r2SCAN predicts that a HgLiAsO4(213) slab in No. 82 has a surface formation energy of 0.45 J m⁻².